SCAN0 run on Ba3SrZr2S4Te4 [Amm2] (remark: doubtful: it includes the strain energy of another functional's geometry) finished: energy of mixing from Ba2ZrS2Te2 and Sr2ZrS2Te2 in the I4/mmm structure = 2.711 meV/atom